Simulation summary

Task: estimate the r²SCAN with semicore states result for a Zn atom (bonded to 5 O at 1.90 to 2.18 Å) in amorphous InGaZnO4 of low density (5.53 g/cm³) (defect-free, quenched sample 6) (remark: such values missed their lab check; a learned potential made the glass).
Answer: quadrupole coupling C_Q of ⁶⁷Zn -10.8 MHz